Simulation summary

Task: estimate the GGA-PBEsol result for PbSrTi2O6 (space group P4mm) (+3% uniaxial strain along [110], other dimensions held) (remark: doubtful).
Answer: m$_h$* (harmonic average over directions) 1.528 m_0

Q: What does GGA-PBE give for Pb2NCl (space group R-3m) (at 3 GPa)?
A: The a is 3.728 Å, the unit cell dimension c is 21.95 Å, the calculated density is 8.744 g/cm3, the mean nearest-neighbour (NN) spacing is 2.704 Å, the d$_{min}$(Pb–first shell) is 2.563 Å and the longest Pb bond length in the first coordination shell is 2.563 Å.

Task: estimate the GGA-PBE result for Mn$_6$SnGeC$_2$ (space group P4/mmm, tetragonal).
Answer: a 3.847 Å, unit cell dimension c 7.699 Å, calculated density 7.942 g/cm3, mean nearest-neighbour (NN) spacing 2.077 Å, d$_{min}$(Sn–first shell) 2.720 Å and longest Sn bond length in the first coordination shell 2.789 Å

Task: estimate the r2SCAN meta-GGA result for Al$_5$InSb$_4$As$_2$ (space group Cm, monoclinic) (remark: doubtful: it includes the strain energy of another functional's geometry).
Answer: heat of formation -0.33 eV/atom

Q: What does SevenNet-l3i5 (machine-learned potential) give for CeB6 (space group Pm-3m) (+0.5% uniaxial strain along [111])?
A: The elastic strain energy is 0.120 meV atom⁻¹ and the applied uniaxial stress (σ > 0 for tension) is 0.772 GPa.

Q: What does DFT-LDA give for aluminum arsenide?
A: The m$_e$* is 0.31 m_0.
In the lab, AlAs (F-43m) shows an electron mass of 0.34 m_e (300 K, density-of-states, per valley).

Task: estimate the GGA-PBE result for a 2D sheet of TiSnSe$_4$ (in-plane ε$_{xx}$ = ε$_{yy}$ = +1.5%).
Answer: elastic strain energy 3.807 meV atom⁻¹ and mean in-plane 2D stress (positive = tensile) 1.010 N/m

Task: estimate the GGA-PBEsol result for B2Nb2SO7 (space group Cm) (-3% biaxial strain in the (010) plane).
Answer: a 8.364 Å, b 6.333 Å, unit cell dimension c 5.434 Å, calculated density 5.110 g/cm3, mean nearest-neighbour (NN) spacing 1.580 Å and d$_{min}$(S–first shell) 1.844 Å